Simulation summary

Formula	Case	Method	Remark	Result
surface reaction CHC_ads → C2_ads + H_ads on Ru(0001) with 7.9 × 10¹⁴ cm⁻² of preadsorbed CO	A = 1.02 nm²	harmonic transition-state theory on optB88-vdW//rev-vdW-DF2	the same calculation in rev-vdW-DF2 missed its lab check on clean surfaces' barriers	200 °C forward rate constant, log10(k/s⁻¹) -3.3; 300 °C forward rate constant, log10(k/s⁻¹) -0.4; 400 °C forward rate constant, log10(k/s⁻¹) 1.7; log10 of the reverse rate constant in s⁻¹ at 300 °C, per site at unit coverages 5.8
formation of cyclo[CH$_{2}$CH$_{2}$CHCHCH]* and H* from cyclo[CH$_{2}$CH$_{2}$CH$_{2}$CHCH]* on the Mo(110) facet	-	harmonic transition-state theory on rev-vdW-DF2	this method missed its lab check on barriers	200 °C forward rate constant, log10(k/s⁻¹) 10.7; 300 °C forward rate constant, log10(k/s⁻¹) 11.0; 400 °C forward rate constant, log10(k/s⁻¹) 11.3; log10 of the reverse rate constant in s⁻¹ at 300 °C, per site at unit coverages 7.1; log10 of the reaction probability per gas-surface collision at 300 °C 0.0
surface reaction CCO_ads → CO_ads + C$_{ads}$ over Rh(211)	-	harmonic transition-state theory on r2SCAN+rVV10//rev-vdW-DF2	the same calculation in rev-vdW-DF2 missed its lab check on barriers; the slab's lower magnetic state isn't used	200 °C forward rate constant, log10(k/s⁻¹) 8.5; 300 °C forward rate constant, log10(k/s⁻¹) 9.4; 400 °C forward rate constant, log10(k/s⁻¹) 10.0; log10 of the reverse rate constant in s⁻¹ at 300 °C, per site at unit coverages -0.5
dissociation of TiI* into Ti* and I* on Si-terminated C49 TiSi$_{2}$(021) (lattice parameters a < c < b)	-	harmonic transition-state theory on optB88-vdW//rev-vdW-DF2	the same calculation in rev-vdW-DF2 missed its lab check on barriers; the surface itself rearranges	200 °C forward rate constant, log10(k/s⁻¹) 3.8; 300 °C forward rate constant, log10(k/s⁻¹) 5.3; 400 °C forward rate constant, log10(k/s⁻¹) 6.3; log10 of the reverse rate constant in s⁻¹ at 300 °C, per site at unit coverages 10.5
decomposition of adsorbed CHCHC to adsorbed CHC and adsorbed CH on the Ir(211) surface	-	harmonic transition-state theory on rev-vdW-DF2	this method missed its lab check on barriers	200 °C forward rate constant, log10(k/s⁻¹) -1.1; 300 °C forward rate constant, log10(k/s⁻¹) 1.4; 400 °C forward rate constant, log10(k/s⁻¹) 3.2; log10 of the reverse rate constant in s⁻¹ at 300 °C, per site at unit coverages -0.8
the reaction Rh(C2H4)2(Cp)* + H* → Rh(C2H4)2* + CpH* on Al/Rh-terminated RhAl(110)	-	harmonic transition-state theory on r2SCAN+rVV10//rev-vdW-DF2	the same calculation in rev-vdW-DF2 missed its lab check on barriers; the path may rise further; only an estimate, as no saddle converged	log10 of the forward rate constant in site⁻¹ s⁻¹ at 200 °C and unit coverages -0.1; log10 of the forward rate constant in site⁻¹ s⁻¹ at 300 °C and unit coverages 2.1; log10 of the forward rate constant in site⁻¹ s⁻¹ at 400 °C and unit coverages 3.7; log10 of the reverse rate constant in s⁻¹ at 300 °C, per site at unit coverages -11.2